Compound; Symmetry; System; Method; Remark; Result
BaRu₂SiP; I4mm; -; PBEsol; -; density of states within about 0.2 eV of the Fermi energy 0.401 states/eV per atom
RuCl2F6; R-3; -; LDA; -; magnetization M 0.22 Bohr magnetons per atom
Pd₆AuCu₂Sn₃; Pmmm; -1.5% (010) biaxial strain; r2SCAN; -; "density of states within about 0.4 eV of the Fermi energy 0.434 states/eV per atom; E_strain 3.298 meV atom⁻¹; avg. in-plane stress (+ = tension) -2.350 GPa"
KBaMo₆Se₆; P6̄; -; optPBE-vdW; -; formation energy from the elements -0.80 eV/atom
Zr₂OsCo; R3̄m; -3% (110) biaxial strain; r2SCAN; not the ground state; magnetization M 0.00 Bohr magnetons per atom
BaYMn₄P₄; P4/mmm; at 4.5 gigapascals; PBEsol; -; calculated E_gap 0.00 eV
Ta2MoS2Se4; P3m1; -; HSE06+D3(BJ); -; calculated E_gap 0.00 eV
Rb3CoH6; Fm-3m; +2.4% biaxial strain in the (111) plane; HSE06; -; "lattice parameter along the a axis 8.635 angstrom; crystallographic density D_x 3.319 g/cm³; average nearest-neighbour interatomic distance 1.974 angstrom; smallest first-neighbour distance of hydrogen 1.571 angstrom; distance from hydrogen to the furthest atom in its first coordination sphere 1.571 angstrom; ε_zz (z normal to the (111) plane) -1.574 %"